Calculated properties

Formula	Symmetry	System	Theory	Result
GeSc2S2Te2	I-4m2	-	GGA-PBE	hole mass (harmonic mean over directions) 0.264 m_e
InAl7N8	P3m1	+2% biaxial strain in the (10-10) plane	GGA-PBEsol	hole mass (harmonic mean over directions) 0.747 m_e; mean in-plane stress, positive in tension 7.235 GPa